Bi2Ge7Te10 (R3m)
functional: HSE
calculated smallest direct band-gap energy E_g,dir: 0.28 eV

LiTaCoGa (F-43m)
functional: GGA-PBE
ρ: 10.12 g cm⁻³
energy relative to the most stable decomposition products: 10 meV per atom
atomization energy per atom: 4.65 eV atom⁻¹

H3Rh (Immm), non-spin-polarized
functional: r²SCAN
formation energy per atom: 0.0 eV atom⁻¹

SrMn2O4 (Ama2)
functional: a learned potential, harmonic, on a structure that the potential relaxed and DFT didn't
lowest Γ-point optical phonon frequency from a machine-learned potential (negative if imaginary): 109 1/cm
highest Γ-point phonon frequency without LO-TO splitting (machine-learning potential): 687 1/cm
lowest vibrational wavenumber among modes that double the unit cell (machine-learned force field, negative when imaginary): 58 1/cm
MLIP minimum phonon frequency ω_min (negative if imaginary, otherwise 0): 0 1/cm
maximum phonon frequency (machine-learning potential): 702 1/cm
average phonon frequency from a machine-learning interatomic potential: 343 1/cm

Ag3Bi2Cs3 (Cmcm)
functional: r²SCAN+rVV10
ρ: 6.15 g cm⁻³
energy relative to the most stable decomposition products: 41 meV per atom
atomization energy per atom: 2.42 eV atom⁻¹

FLaO (P4/nmm)
functional: HSE
calculated smallest direct band-gap energy E_g,dir: 3.80 eV

CsPt4Sb2 (Cmmm)
functional: r²SCAN+rVV10
formation energy per atom: -0.4 eV atom⁻¹

GeNa2O6Te (R3)
functional: r²SCAN
calculated bandgap energy: 3.8 eV